DFT results

Crystal; Symmetry; System; Method; Result
cubic In2Ge2O7; -; pressure: 6 GPa; PBEsol; "lowest zone-center optical phonon frequency (negative if imaginary) 68.77 1/cm; average ε∞ 4.611; n∞ (orientational average) 2.147; birefringence Δn (ne − no) 0.000"
SnGeSi4N8; Pm; under uniaxial strain of +2.4% in the [100] direction, other dimensions fixed; PBE; σ (uniaxial, tension positive) 6.298 GPa